Calculated properties

The vacancy-W pair (VHf–WHf) in HfZrO4 (space group Pc, No. 7) (polar orthorhombic phase, Hf and Zr in alternate (001) planes, charge -3, spin 1/2, about C1 symmetry, nucleus: Zr with 7 O at 2.03 to 2.26 Å, 3.42 Å from the atom with the most spin) was studied in r²SCAN on HSE06 geometries (remark: not checked against measurements; the sign means little, as η is near 1), where its ⁹¹Zr quadrupole coupling constant CQ equals -22.1 MHz. W at the Zr position (WZr) in monoclinic ZrO2 (charge 0, spin 1, about C1 symmetry, nucleus: Zr with 7 O at 2.06 to 2.26 Å, 3.45 Å from the atom with the most spin) was studied in r²SCAN on HSE06 geometries (remark: not checked against measurements), where its ⁹¹Zr quadrupole coupling constant CQ equals -22.6 MHz. Within hybrid DFT (HSE06), N on O's site next to P on Si's site in ZrSiO4 (space group I41/amd) (charge -1, spin 1/2, about C1 symmetry, nucleus: Zr with 8 O at 2.20 to 2.32 Å, with the most spin) (remark: not checked against measurements; this charge is never the stable one) is found to have a ⁹¹Zr quadrupole coupling constant CQ of -55.7 MHz and an EFG asymmetry parameter η of 0.29.